O-vacancy defect near the HfO2(100) (orthorhombic)/Al2O3 (amorphous) interface, 5.9 Å from interface 1 on the orthorhombic HfO2 side, site coordinated by 3 Hf
functional: TASK
remark: one site in one model; a metastable level in HSE06; the same calculation in HSE06 missed its lab check
transition level above valence band of orthorhombic HfO2 (+1/0): 3.78 eV
transition level above valence band of orthorhombic HfO2 (0/-1): 4.90 eV
transition level above valence band of orthorhombic HfO2 (-1/-2): 4.76 eV

H_i near the o-HfO2(100)/a-SiO2 interface, amorphous SiO2 layer, 1.0 Å away from interface 2, bonded to 1 oxygen when the charge is +1, and to 1 hafnium and 1 silicon when it is -1
functional: TASK
remark: one site in one model; a metastable level in HSE06; the H stays a proton, with its electrons on the stack's own atoms; the same calculation in HSE06 missed its lab check
transition level above valence band of orthorhombic HfO2 (+1/0): 5.19 eV
transition level above valence band of orthorhombic HfO2 (0/-1): 2.98 eV